LiAgZnF4 (Imma); r2SCAN shifted to the HSE06 gap; refractive index n (λ → ∞): 1.55; ε∞: 2.40; refractive index at a wavelength of 589 nm: 1.56; zero-frequency electronic birefringence Δn(0): 0.010; Δn at 589 nm: 0.012; νd: 51
C20H13Cl2N3 (P-1); r2SCAN+rVV10 shifted to the HSE06 gap; refractive index n (λ → ∞): 1.87; ε∞: 3.48; refractive index at a wavelength of 589 nm: 1.93; zero-frequency electronic birefringence Δn(0): 0.422; Δn at 589 nm: 0.490; νd: 17
C14H12O5S (P-1); r2SCAN+rVV10 shifted to the HSE06 gap; refractive index n (λ → ∞): 1.78; ε∞: 3.16; refractive index at a wavelength of 589 nm: 1.83; zero-frequency electronic birefringence Δn(0): 0.429; Δn at 589 nm: 0.509; νd: 17
Li5Br4Cl (P3m1); r2SCAN shifted to the HSE06 gap; refractive index n (λ → ∞): 1.65; ε∞: 2.71; refractive index at a wavelength of 589 nm: 1.67; zero-frequency electronic birefringence Δn(0): 0.005; Δn at 589 nm: 0.006; νd: 42
Ba4Zr3TiO12 (I4mm); r2SCAN shifted to the HSE06 gap; refractive index n (λ → ∞): 2.09; ε∞: 4.36; refractive index at a wavelength of 589 nm: 2.14; zero-frequency electronic birefringence Δn(0): 0.004; Δn at 589 nm: 0.005; νd: 30
MgMn2(PO4)2 (P-1); r2SCAN+U shifted to the HSE06 gap; refractive index n (λ → ∞): 1.65; ε∞: 2.72; refractive index at a wavelength of 589 nm: 1.66; zero-frequency electronic birefringence Δn(0): 0.013; Δn at 589 nm: 0.014; νd: 65
SrCeAgSe2S (Cmcm); r2SCAN+rVV10 shifted to the HSE06 gap; refractive index n (λ → ∞): 2.34; ε∞: 5.46; refractive index at a wavelength of 589 nm: 2.43; zero-frequency electronic birefringence Δn(0): 0.043; Δn at 589 nm: 0.048; direct absorption onset at α = 1 μm⁻¹: 2.88 eV
BaYScO4 (Pnma); r2SCAN shifted to the HSE06 gap; refractive index n (λ → ∞): 1.97; ε∞: 3.88; refractive index at a wavelength of 589 nm: 2.01; zero-frequency electronic birefringence Δn(0): 0.009; Δn at 589 nm: 0.010; νd: 40
K2CuHgF6 (I4/m); r2SCAN shifted to the HSE06 gap; refractive index n (λ → ∞): 1.58; ε∞: 2.51; refractive index at a wavelength of 589 nm: 1.61; zero-frequency electronic birefringence Δn(0): 0.067; Δn at 589 nm: 0.086; νd: 24
K2UO2I4 (C2/m); r2SCAN+rVV10 shifted to the HSE06 gap; refractive index n (λ → ∞): 1.93; ε∞: 3.72; refractive index at a wavelength of 589 nm: 2.05; zero-frequency electronic birefringence Δn(0): 0.185; Δn at 589 nm: 0.315; direct absorption onset at α = 1 μm⁻¹: 2.60 eV
RbIF2 (R-3m); r2SCAN shifted to the HSE06 gap; refractive index n (λ → ∞): 1.58; ε∞: 2.49; refractive index at a wavelength of 589 nm: 1.60; zero-frequency electronic birefringence Δn(0): 0.228; Δn at 589 nm: 0.246; νd: 36
C38H36 (P-1); r2SCAN+rVV10 shifted to the HSE06 gap; refractive index n (λ → ∞): 2.17; ε∞: 4.70; zero-frequency electronic birefringence Δn(0): 1.156; Δn at 589 nm: 2.112; direct absorption onset at α = 1 μm⁻¹: 1.89 eV; calculated onset energy in excess of the band gap Eg: 0.20 eV
Na2FeGeCl6 (P1); r2SCAN+U shifted to the HSE06 gap; refractive index n (λ → ∞): 1.90; ε∞: 3.60; refractive index at a wavelength of 589 nm: 1.96; zero-frequency electronic birefringence Δn(0): 0.009; Δn at 589 nm: 0.013; νd: 19
RbAgOsCl6 (P1); r2SCAN+rVV10 shifted to the HSE06 gap; refractive index n (λ → ∞): 2.04; ε∞: 4.18; refractive index at a wavelength of 589 nm: 2.05; zero-frequency electronic birefringence Δn(0): 0.163; Δn at 589 nm: 0.261; direct absorption onset at α = 1 μm⁻¹: 1.48 eV
alpha-VTeO4; r2SCAN+U+rVV10 shifted to the HSE06 gap; refractive index n (λ → ∞): 2.14; ε∞: 4.58; refractive index at a wavelength of 589 nm: 2.20; zero-frequency electronic birefringence Δn(0): 0.091; Δn at 589 nm: 0.098; νd: 25
BaAgSb (I41md); r2SCAN+rVV10 shifted to the HSE06 gap; refractive index n (λ → ∞): 3.49; ε∞: 12.2; refractive index at a wavelength of 589 nm: 5.00; zero-frequency electronic birefringence Δn(0): 0.363; Δn at 589 nm: 0.133; direct absorption onset at α = 1 μm⁻¹: 1.01 eV
FrRuS2 (Immm); r2SCAN+rVV10 shifted to the HSE06 gap; refractive index n (λ → ∞): 2.96; ε∞: 8.75; refractive index at a wavelength of 589 nm: 2.81; zero-frequency electronic birefringence Δn(0): 1.157; Δn at 589 nm: 1.695; direct absorption onset at α = 1 μm⁻¹: 1.19 eV
Li2CeF6 (P-31m); r2SCAN shifted to the HSE06 gap; refractive index n (λ → ∞): 1.57; ε∞: 2.47; refractive index at a wavelength of 589 nm: 1.59; zero-frequency electronic birefringence Δn(0): 0.018; Δn at 589 nm: 0.020; νd: 39
MgFeF5 (C2/c); r2SCAN+U shifted to the HSE06 gap; refractive index n (λ → ∞): 1.48; ε∞: 2.19; refractive index at a wavelength of 589 nm: 1.50; zero-frequency electronic birefringence Δn(0): 0.041; Δn at 589 nm: 0.045; νd: 44
BiInSnBr6 (P-31c); r2SCAN shifted to the HSE06 gap with spin–orbit coupling; refractive index n (λ → ∞): 2.37; ε∞: 5.63; refractive index at a wavelength of 589 nm: 2.74; zero-frequency electronic birefringence Δn(0): 0.009; Δn at 589 nm: 0.012; direct absorption onset at α = 1 μm⁻¹: 1.45 eV
Nb2S2ICl (Imm2); r2SCAN shifted to the HSE06 gap; refractive index n (λ → ∞): 3.02; ε∞: 9.12; refractive index at a wavelength of 589 nm: 3.43; zero-frequency electronic birefringence Δn(0): 0.261; Δn at 589 nm: 1.716; direct absorption onset at α = 1 μm⁻¹: 0.92 eV
Bi3Mg2Nb3O14 (R-3m); r2SCAN shifted to the HSE06 gap with spin–orbit coupling; refractive index n (λ → ∞): 2.46; ε∞: 6.05; refractive index at a wavelength of 589 nm: 2.61; zero-frequency electronic birefringence Δn(0): 0.146; Δn at 589 nm: 0.198; νd: 12
(HBr)2(HI) (Cmc21); r2SCAN+rVV10 shifted to the HSE06 gap; refractive index n (λ → ∞): 1.79; ε∞: 3.20; refractive index at a wavelength of 589 nm: 1.83; zero-frequency electronic birefringence Δn(0): 0.251; Δn at 589 nm: 0.283; νd: 25
Fr2PoBr6 (Fm-3m); r2SCAN+rVV10 shifted to the HSE06 gap; refractive index n (λ → ∞): 2.11; ε∞: 4.47; refractive index at a wavelength of 589 nm: 2.24; νd: 11; direct absorption onset at α = 1 μm⁻¹: 3.47 eV; calculated onset energy in excess of the band gap Eg: 0.27 eV